First-principles data

With RPBE + defect scattering theory, we obtain for RhAl (Pm-3m) (remark: not checked against measurements; may not be converged with the cell's size) a ρ<sub>0</sub> per at.% excess Rh (dilute limit, Al vacancies) of 9.14 micro-ohm cm and a ρ<sub>0</sub> per at.% excess Al (dilute limit, Rh vacancies) of 9.70 micro-ohm cm.